Calculated properties

Calculations on Na2MgInF7 (Pnma) with r2SCAN yield a r2SCAN gap without the coupling of 5.98 eV.
With r2SCAN, we obtain for K4IBr2Cl (Imma) a r2SCAN gap without the coupling of 4.75 eV.
Calculations on Zn2SnSe4 (I-42m) with r2SCAN yield a r2SCAN gap without the coupling of 1.46 eV.
With r2SCAN, we obtain for C18H18Cl2N2O2 (P-1) a r2SCAN gap without the coupling of 3.02 eV.
With r2SCAN, we obtain for Rb2K3InI6 (C2/m) a r2SCAN gap without the coupling of 3.39 eV.
With r2SCAN, we obtain for K2LiVO4 (C2/m) a r2SCAN gap without the coupling of 4.39 eV.
Calculations on BaAu2F12 (P-43m) with r2SCAN yield a r2SCAN gap without the coupling of 1.95 eV.
Calculations on RaY2PdO5 (P4/mbm) with r2SCAN yield a r2SCAN gap without the coupling of 2.43 eV.
Calculations on RbNa3SnO4 (I4_1/a) with r2SCAN yield a r2SCAN gap without the coupling of 2.95 eV.
With r2SCAN, we obtain for RbNa3Pa4O12 (Im-3) a r2SCAN gap without the coupling of 3.43 eV.
With r2SCAN, we obtain for Rb3K2InCl6 (C2/m) a r2SCAN gap without the coupling of 3.71 eV.
Calculations on Fr3Ca2Cl7 (I4/mmm) with r2SCAN yield a r2SCAN gap without the coupling of 5.67 eV.